1. cubic SrSnO3 [Pm-3m]: GGA-PBE (remark: without LO-TO splitting) highest Γ-point phonon frequency 653 cm⁻¹
2. Hg6Mo [Fm-3m]: PET-OMat-S (machine-learned potential) (remark: without LO-TO splitting) highest Γ-point phonon frequency 136 cm⁻¹
3. HfSrPb2O6 [Fm-3m]: SevenNet-l3i5 (machine-learned potential) (remark: without LO-TO splitting) highest Γ-point phonon frequency 683 cm⁻¹
4. RuIr [Pm-3m]: GGA-PBE (remark: without LO-TO splitting) highest Γ-point phonon frequency 151 cm⁻¹